Computed values

We ran PET-MAD-S 1.6 (machine-learned potential) on Hg5S2Se2Te (Imm2) and found that its E_f is -0.22 eV per atom.